Compound  Space group  Theory  Remark  Result
tetragonal Au5CaMg  I-4m2, tetragonal  r²SCAN  metallic, and in good metals electrons carry most of the heat  κ_e (Wiedemann–Franz, 300 K) 43 W m⁻¹ K⁻¹; Pugh's ratio B/G 4.14; speed of sound (longitudinal) 3.25 km s⁻¹; transverse speed of sound 1.39 km s⁻¹; average speed of sound 1.57 km s⁻¹; characteristic Debye temperature Θ 174 K; theoretical minimum κ_L 0.46 W m⁻¹ K⁻¹
tetragonal F4PuTl  P4/mmm, tetragonal  HSE  -  calculated VBM–CBM gap 2.74 eV